| Compound | Space group | Functional | Specific heat at constant volume at 298 K [J g⁻¹ K⁻¹] |
|---|---|---|---|
| BiAl(BO3)2 | C2, No. 5 | r²SCAN | 0.435 |
| NaCo(SO4)F·2H2O | P2_1/m, No. 11 | r²SCAN+U | 0.893 |
| CaWO4 | P2/c, No. 13 | r²SCAN | 0.387 |
| TlMnAs3S6 | P31c, No. 159 | r²SCAN | 0.373 |
| ordered Ga0.25Al0.75Sb | P-43m, No. 215 | r²SCAN+rVV10 | 0.287 |
| Cs2UO2Se2 | C2/m, No. 12 | r²SCAN+rVV10 | 0.228 |
| LaCrO4F | C2/m | r²SCAN | 0.487 |
| KMnF4 | P2_1/c, No. 14 | r²SCAN+U | 0.753 |
| LuBiO3 | Pnma, No. 62 | r²SCAN | 0.245 |
| CsLiCrO4 | P2_1/c, No. 14 | r²SCAN | 0.507 |
| Cu2NiO3 | Pmmn | r²SCAN+U | 0.519 |
| ordered Sr0.5Ca0.5In2O4 | R3m, No. 160 | r²SCAN | 0.399 |
| MgMnSi2O6 | C2/c, No. 15 | r²SCAN+U | 0.718 |
| ordered Cs0.5Li0.5Cl | C2/c, No. 15 | r²SCAN+rVV10 | 0.437 |
| CrWF6 | R-3 | r²SCAN+U | 0.464 |
| SrBON | P2_1/c, No. 14 | r²SCAN | 0.492 |
| AlAsO4 | I-4, No. 82 | r²SCAN | 0.600 |
| alpha-(UO2)2(C2O4)(OH)2·2H2O | - | r²SCAN+rVV10 | 0.454 |
| CTAS (Ca3Al3TaSi2O14) | - | r²SCAN | 0.593 |
| Ta2RuPtSn2 | I-42d, No. 122 | r²SCAN | 0.159 |
| ZnO | P6_3mc, No. 186 | r²SCAN | 0.489 |
| MnSc2HfS6 | R3, No. 146 | r²SCAN | 0.440 |
| Mg4ZrN4 | P-1 | r²SCAN | 0.691 |
| Rb3K3SrI8 | R-3m, No. 166 | r²SCAN+rVV10 | 0.250 |